Computed values

Compound	Space group	System	Method	Remark	Result
Al3La2Si	Pmm2	(010) slab	RPBE	on the La side of (010), C next to Al and La, O to La	RPBE energy barrier for CO dissociation from the molecularly adsorbed state 0.96 eV; transition-state energy ETS for dissociative adsorption of CO with the RPBE functional -1.22 eV; RPBE dissociative adsorption energy of CO (adjacent fragments) -3.81 eV
Zr2Rh3Pd3	Pmmm	-	r2SCAN meta-GGA	-	largest atomic magnetic moment 0.34 μB; magnetic polarization J 0.10 T; magnitude of the spin polarization at the Fermi level 9 %; ferromagnetic stabilization energy relative to the lowest competing magnetic order 4 meV per magnetic atom
Al2Cu2TeS3	C2	carbon interstitial	the study of a defect (r2SCAN, against HSE06's band edges)	-	energy of formation of the defect with the Fermi energy at the gap centre, in the growth limit that favours it 3.78 eV; formation energy of the interstitial with the Fermi level at midgap, referenced to the pure element 3.78 eV
TaSc4N5	R-3m	-	r2SCAN meta-GGA	-	volume per atom 11.1 Å^3/atom
RbTmW2O8 (rubidium thulium double tungstate)	P-3m1	-	HSE06 hybrid DFT	4f moments left out	net spin moment 0.00 Bohr magnetons per atom
orthorhombic lead zirconium oxide	-	neutral oxygen-site vacancy, O-rich conditions	r2SCAN meta-GGA	-	formation energy 5.17 eV
BeZnSe2	P-4m2	-	r2SCAN+rVV10	-	net spin moment 0.00 Bohr magnetons per atom
Ca3Pt2Bi3	Cmcm	-	r2SCAN meta-GGA	-	enthalpy of formation -0.85 eV per atom